Relaxed structures from a DFT study of the aqueous cleavage of the Mo-O bond of MoO2(OH)-OMoO2OH (a cluster model of MoO3) by acid hydrolysis with H3O⁺; 6 further explicit waters, hydrolysis

They can include metastable forms and fragments. Learned potentials proposed many of the starting structures.

The reactants' complex (17 H, 2 Mo and 14 O atoms, charge +1, singlet), relaxed in B3LYP-D4 in a continuum of water:
33
pbc="F F F"
O -1.569 3.613 0.506
Mo -0.747 2.155 0.885
O -1.818 0.782 0.607
O -0.284 2.175 2.565
O 0.796 2.015 -0.193
Mo 1.901 0.807 -1.126
O 3.381 1.588 -1.512
O 1.105 0.315 -2.599
O 2.234 -0.614 -0.139
O 0.497 -0.156 3.468
O -0.666 -1.735 -2.257
O -1.097 -1.476 1.861
O -2.483 0.088 -1.789
O -1.226 1.778 -3.208
O 2.807 -0.533 2.527
O 0.417 -2.429 -0.002
H 0.222 0.781 3.205
H 1.187 -1.756 -0.017
H 1.467 -0.301 3.099
H -0.117 -0.759 2.935
H -2.052 0.834 -2.37
H 0.019 -1.075 -2.537
H -0.763 -2.372 -2.984
H -1.504 -0.683 1.416
H -1.824 -2.017 2.207
H -1.899 -0.72 -1.964
H -2.3 0.358 -0.824
H -0.325 1.404 -3.086
H -1.195 2.662 -2.808
H 3.409 0.202 2.727
H 2.7 -0.531 1.544
H -0.065 -2.274 -0.883
H -0.209 -2.127 0.745

The products' complex (17 H, 2 Mo and 14 O atoms, charge +1, singlet), relaxed in B3LYP-D4 in a continuum of water:
33
pbc="F F F"
O -2.881 -1.111 -0.19
Mo -1.724 -2.193 -0.883
O -1.566 -1.865 -2.568
O -2.324 -3.958 -0.571
O -0.155 -1.91 -0.106
Mo 2.671 0.714 -0.328
O 3.905 1.312 -1.332
O 3.359 0.173 1.143
O 1.839 -0.684 -1.216
O 2.197 -1.243 3.199
O 0.112 0.209 -3.27
O -0.537 2.169 -1.856
O -2.386 1.563 -0.144
O -0.131 -0.867 2.261
O 1.442 2.085 -0.007
O -0.452 1.667 1.753
H -1.971 -4.686 -1.113
H 1.1 -1.216 -0.758
H 0.804 -1.019 2.683
H 2.74 -0.737 2.553
H 2.348 -0.817 4.059
H 0.872 -0.117 -2.742
H -0.559 -0.503 -3.158
H -1.318 1.923 -1.248
H -0.314 1.339 -2.48
H -2.661 0.612 -0.172
H -3.2 2.09 -0.148
H -0.135 -1.304 1.342
H -0.256 0.13 2.116
H 0.786 1.984 0.759
H 0.247 2.265 -1.25
H -0.597 2.267 2.502
H -1.253 1.729 1.17

The products' complex (17 H, 2 Mo and 14 O atoms, charge +1, singlet), relaxed in B3LYP-D4 in a continuum of water:
33
pbc="F F F"
O -0.584 3.944 -0.041
Mo 0.272 2.508 0.231
O 0.77 1.989 -1.318
O -1.362 1.179 0.152
O 1.837 3.24 1.002
Mo -0.188 -2.129 -1.497
O -1.278 -0.524 -1.773
O -1.41 -3.312 -1.518
O 1.385 -0.536 -2.181
O 0.231 0.375 3.608
O -1.663 -0.726 2.006
O -0.404 -2.03 -3.837
O -0.606 2.547 2.337
O 1.331 -3.205 -1.948
O 0.146 -1.823 0.159
O 1.241 0.592 1.075
H -1.347 0.557 -0.652
H 1.214 0.386 -1.877
H 2.584 2.633 1.151
H 0.402 0.177 4.541
H -0.516 -0.194 3.311
H -2.537 -1.124 2.14
H -1.157 -1.358 1.454
H 0.323 -1.545 -4.263
H 2.301 -0.745 -1.943
H -0.469 3.4 2.779
H -0.297 1.841 2.968
H -1.596 -0.315 -2.665
H 1.326 -3.716 -2.774
H -1.544 0.585 0.937
H -0.441 -2.893 -4.283
H 1.129 0.465 2.045
H 0.907 -0.242 0.674

The reactants' complex (17 H, 2 Mo and 14 O atoms, charge +1, singlet), relaxed in B3LYP-D4 in a continuum of water:
33
pbc="F F F"
O 1.232 2.629 0.783
Mo 0.93 0.962 0.969
O -0.193 -1.017 0.975
O 1.938 0.465 2.244
O 1.722 0.207 -0.508
Mo 2.081 -0.683 -2.197
O 3.47 0.171 -2.677
O 1.517 -1.232 -3.946
O 2.667 -2.154 -1.537
O -0.123 -1.476 -1.742
O 0.708 1.115 -2.771
O -2.086 3.293 0.931
O -0.871 1.341 -0.522
O -0.678 1.456 2.318
O -2.086 -0.737 2.912
O 1.66 -2.88 1.031
H -0.236 -2.419 -1.94
H 2.048 -2.743 0.14
H -0.333 -1.382 -0.785
H -1.748 4.203 0.921
H -1.393 2.123 -0.215
H 0.054 1.323 -2.063
H 0.196 0.97 -3.583
H -0.919 -1.125 1.633
H 0.746 -1.816 -4.034
H -1.507 0.61 -0.596
H 0.462 -1.772 1.099
H -1.262 0.715 2.64
H -1.27 2.177 1.975
H -3.038 -0.745 2.721
H -1.989 -1.151 3.785
H 1.349 -3.798 1.033
H -3.051 3.373 1.005

The reactants' complex (17 H, 2 Mo and 14 O atoms, charge +1, singlet), relaxed in B3LYP-D4 in a continuum of water:
33
pbc="F F F"
O -0.586 2.606 -0.131
Mo 0.319 1.404 0.688
O -0.455 -2.31 -1.173
O 1.832 2.113 1.014
O 0.663 0.205 -0.639
Mo 1.682 -1.307 -1.364
O 3.107 -0.488 -1.793
O 1.84 -2.777 -2.582
O 2.031 -2.032 0.152
O -0.315 2.101 2.654
O 0.532 -0.464 -3.17
O -2.502 -0.541 -1.274
O -1.325 1.463 -2.662
O -1.629 0.306 1.084
O 0.827 -0.384 2.052
O 1.452 1.045 4.33
H 0.289 1.816 3.4
H 2.288 1.53 4.428
H -1.221 1.856 2.907
H -2.255 0.19 -1.893
H -1.098 2.047 -1.91
H -0.134 0.253 -3.004
H 0.103 -1.119 -3.743
H -1.232 -1.698 -1.247
H 1.111 -3.42 -2.564
H -1.666 2.039 -3.363
H -0.558 -2.757 -0.318
H -1.476 -0.485 1.626
H -2.049 -0.016 0.234
H 1.261 -0.128 2.895
H 1.389 -1.049 1.598
H 1.2 0.776 5.228
H -3.424 -0.775 -1.458
